crystal  symmetry  method  remark  enthalpy of formation [eV per atom]
PtPdGe2  Pmc21, No. 26  PBE  -  -0.4
Y3ScO6  R3  r2SCAN  doubtful: it includes the strain energy of another functional's geometry  -3.9
ordered Al0.5Ga0.5N  Amm2, No. 38  PBE+D4  doubtful: it includes the strain energy of another functional's geometry  -0.6
MoHfCaO6  P312, No. 149  PBE  doubtful: it includes the strain energy of another functional's geometry  -2.7